Simulation summary

Crystal  Symmetry  Method  Lowest ω_opt(Γ) (< 0 if imaginary) [cm-1]
Zr2Fe4SnC  P4/mmm, #123  PBEsol  -318.7